Task: estimate the DD-r²SCAN result for Au on Zn's site in wurtzite ZnO (space group P63mc) (net spin 1 μB at charge 0 and 0 μB at charge -1) (remark: such values missed their lab check).
Answer: 0 K emission peak width (FWHM) for capture of a VBM hole by the -1 charge state 0.35 eV

Q: What does r²SCAN give for an interstitial B atom in diamond (C) (overall spin moment 0 μB when the defect charge is +1, 1 μB when it is 0, metastable arrangement when it is +1) (remark: such values missed their lab check)?
A: The emission FWHM at 0 K for electron capture in charge state +1 is 0.24 eV and the 0 K emission peak width (FWHM) for capture of a VBM hole by the 0 charge state is 0.24 eV.

Q: What does HSE give for C on O's site next to a vacancy of O in monoclinic HfO2 (space group P21/c) (on the O site with 4 Hf neighbours at a mean 2.20 Å and the O site with 4 Hf neighbours at a mean 2.20 Å, net spin 1 μB at charge -1 and 0 μB at charge -2, in a metastable form at charge -1) (remark: the host also self-traps holes; such values missed their lab check)?
A: The 0 K emission peak width (FWHM) for capture of a VBM hole by the -2 charge state is 0.47 eV.

Q: What does HISS give for a vacant Si site complexed with an interstitial H atom in zinc-blende Si0.5Ge0.5 (alloy with ordered site occupancy, spin-only moment 1 μ_B at charge state 0, 2 μ_B at charge state -1) (remark: the spin is unsure; such values missed their lab check)?
A: The emission FWHM at 0 K for electron capture in charge state 0 is 0.10 eV.

Q: What does DD-r²SCAN give for C incorporated on the La sublattice in hexagonal La2O3 (total spin moment of 2 μB in the +3 charge state and 1 μB in the +2 charge state) (remark: the same atoms are lower as another defect; such values missed their lab check)?
A: The emission FWHM at 0 K for electron capture in charge state +3 is 0.48 eV.

Task: estimate the HSE result for C incorporated on the O sublattice in rutile SnO2 (total spin moment of 0 μB in the 0 charge state and 1 μB in the -1 charge state) (remark: one charge is never the lowest (negative U); a lower electronic state was found; such values missed their lab check).
Answer: 0 K emission peak width (FWHM) for capture of a VBM hole by the -1 charge state 0.47 eV

Q: What does r²SCAN give for an Au substitutional complexed with a Bi substitutional in Si-I (total spin moment of 0 μB in the 0 charge state and 1 μB in the -1 charge state) (remark: the spin is unsure; such values missed their lab check)?
A: The emission FWHM at 0 K for electron capture in charge state 0 is 0.08 eV and the 0 K emission peak width (FWHM) for capture of a VBM hole by the -1 charge state is 0.07 eV.

Q: What does HSE give for Mg incorporated on the Si sublattice complexed with P incorporated on the C sublattice in 4H-SiC (on the quasi-cubic site of C and the quasi-cubic site of Si, net spin 3 μB at charge +2 and 2 μB at charge +1) (remark: the spin is unsure; such values missed their lab check)?
A: The emission FWHM at 0 K for electron capture in charge state +2 is 0.38 eV.

Q: What does DD-r²SCAN give for S incorporated on the O sublattice in ordered Hf0.5Zr0.5O2 (space group #7) (O position, neighbour shell 2 Hf + 1 Zr averaging 2.11 Å, spin moment 1 μB at q = +1, 0 μB at q = 0) (remark: one charge is never the lowest (negative U); the host also self-traps holes; such values missed their lab check)?
A: The 0 K emission peak width (FWHM) for capture of a VBM hole by the 0 charge state is 0.47 eV.

Q: What does HISS give for Ag incorporated on the Ge sublattice in argutite (GeO2) (overall spin moment 0 μB when the defect charge is +1, 1 μB when it is 0, metastable arrangement when it is +1) (remark: such values missed their lab check)?
A: The emission FWHM at 0 K for electron capture in charge state +1 is 0.67 eV.

Task: estimate the HISS result for Al on Ga's site next to Li on Ga's site in wurtzite GaN (space group P63mc) (net spin 3 μB at charge +1 and 2 μB at charge 0) (remark: the same atoms are lower as another defect; the spin is unsure; such values missed their lab check).
Answer: emission FWHM at 0 K for electron capture in charge state +1 0.45 eV

Task: estimate the HISS result for Mo incorporated on the Al sublattice in alpha-Al2O3 (space group #167) (overall spin moment 0 μB when the defect charge is -3, 1 μB when it is -4, metastable arrangement when it is -3) (remark: a lower electronic state was found; an unsure charge correction; such values missed their lab check).
Answer: emission FWHM at 0 K for electron capture in charge state -3 0.71 eV and 0 K emission peak width (FWHM) for capture of a VBM hole by the -4 charge state 0.70 eV